Calculated properties

Ru(Me-amd)2(CO)2 adsorbed on Ru(10-15) precovered with 5.9 O per nm², 1.69 nm² cell, Me-amd: N,N'-dimethylacetamidinate by r²SCAN+rVV10//rev-vdW-DF2 (remark: the same calculation in rev-vdW-DF2 missed its lab check on clean surfaces; the layer rearranges into a higher form than its reference, and a lower one may exist; an adsorbed state may be short-lived; the search may have missed a lower arrangement of the layer; it binds differently on the clean surface) => shift in adsorption energy vs. the clean surface (positive if weaker) 1.74 eV
MoO2Cl2 on the (110) surface of molybdenum precovered with 3.6 CH3 species per nm², 1.12 nm² cell by rev-vdW-DF2 (remark: this method missed its lab check on clean surfaces; it may split as it lands) => shift in adsorption energy vs. the clean surface (positive if weaker) 0.34 eV